Q: What does PBEsol give for rubidium iridium copper carbide (Rb4IrCuC4) [#164]?
A: The cell parameter a is 5.388 Å, the c-axis length is 10.11 Å, the ρ is 4.218 g cm⁻³, the average nearest-neighbor distance is 2.152 Å and the average distance d_avg from Rb to the 12 nearest atoms is 3.470 Å.

Task: estimate the PBEsol result for the (100) surface of MgSc2V2Cd [Cmmm] (7.6 Å film).
Answer: surface energy 1.43 J/m2

Q: What does PBEsol give for the (001) surface of MoSi2-type Ti2Zn (21.4 Å thin film)?
A: The surface energy is 2.52 J/m2.

Task: estimate the LDA result for the (11-20) surface of Al5PAs3Sb [R3m] (8.2 Å film).
Answer: E_vac − E_CBM 4.45 eV

Q: What does PBEsol give for a neutral Si interstitial (Si_i) in GeSi2 [#164] (-1.2% biaxial strain in the (0001) plane (cubic {111}), 54-atom supercell, Ge-rich conditions)?
A: The defect formation enthalpy ΔHf is 3.33 eV.

Task: estimate the HSE06 result for Si2GeN4 [#11].
Answer: calculated energy band gap 5.22 eV

Q: What does PBEsol give for the (100) surface of α-cristobalite SiO2 (5.0 Å thin film)?
A: The VBM depth below vacuum is 8.59 eV.
Experimentally, SiO2 (amorphous) has an ionisation energy of 9.4 eV.

Task: estimate the PBE+D3(BJ) result for hafnium zirconium niobium sulfide (HfZrNbS6) [#8].
Answer: electronic density of states near the Fermi level (within about 0.2 eV) 0.335 states/eV per atom

Task: estimate the PBEsol result for ordered In0.6Ga0.4P0.8As0.2 [#44].
Answer: B0 70 GPa

Task: estimate the PBEsol result for the (100) surface of α-CsHF2 [I4/mcm] (15.3 Å film).
Answer: surface energy 0.16 J/m2

Q: What does PBEsol give for the (111) surface of Cu-Ni compound Cu3Ni [#221] (8.2 Å thin film)?
A: The surface energy is 1.80 J/m2.

Q: What does PBE+D3(BJ) give for a two-dimensional crystal of niobium tungsten selenide (NbWSe4) [#8] (1 monolayer)?
A: The formation energy per atom is -0.58 eV atom⁻¹.

Task: estimate the PET-OMat-S (machine-learned potential) result for the Ir-Ni-Pt-Cu compound Ir3Ni2PtCu3 [#157].
Answer: cell volume per atom 13.2 Å3/atom

Task: estimate the PBE+D3(BJ) result for rhombohedral Al4C3.
Answer: calculated energy band gap 1.32 eV
In experiments on Al4C3 (R-3m), the band gap is 2.0 eV (approximate value).

Q: What does SCAN give for ordered PbSn0.5Ge0.5Cl4 [#10] (remark: doubtful: it includes the strain energy of another functional's geometry)?
A: The energy of mixing ΔE_mix (reference states: PbSnCl4 and PbGeCl4, both in space group R-3m) is 2.556 meV atom⁻¹.

Q: What does PET-OMat-S (machine-learned potential) give for the Ta-Ni-Al compound TaNiAl2 [#119]?
A: The formation energy per atom is -0.22 eV atom⁻¹.

Task: estimate the PBEsol result for a neutral C interstitial in TiHfCN [R-3m] (32-atom cell).
Answer: electronic density of states near the Fermi level (within about 0.4 eV) 0.311 states/eV per atom

Q: What does TPSS give for Au on the Ge site (Au_Ge) in GeSb2Te4 [#166] (1 of 4 replaced) (remark: doubtful: it includes the strain energy of another functional's geometry)?
A: The substitutional energy is 0.05 eV.

Task: estimate the PBEsol result for the (11-20) surface of hexagonal MoP (14.6 Å thin film).
Answer: electronic density of states near the Fermi level (within about 0.2 eV) 0.718 states/eV per atom

Task: estimate the r2SCAN result for ZrTi2N3 [Immm].
Answer: cell parameter a 3.088 Å, cell parameter along the b axis 4.383 Å, c-axis length 9.274 Å, ρ 6.060 g cm⁻³, average nearest-neighbor distance 2.136 Å and smallest interatomic separation 2.108 Å

Task: estimate the PBEsol result for a neutral Ge-on-Si antisite defect (Ge_Si) (site 1 of 2) in ordered Ge0.25Si0.75O2 [#5] (24-atom supercell, referenced to the pure elements) (remark: doubtful: it includes the strain energy of another functional's geometry).
Answer: defect formation enthalpy ΔHf 3.72 eV

Task: estimate the SevenNet-0 (machine-learned potential) result for the (100) surface of TiNbGe2Si2 [#5] (8.5 Å thin film).
Answer: surface energy 1.13 J/m2

Task: estimate the r2SCAN result for Hf2CN [#166].
Answer: cell parameter a 3.234 Å and c-axis length 15.87 Å

Q: What does HSE06 give for a neutral O interstitial (O_i) in MgSiP2O8 [#38] (simulation box of 24 atoms)?
A: The calculated energy separation between the highest filled and lowest empty states is 3.010 eV.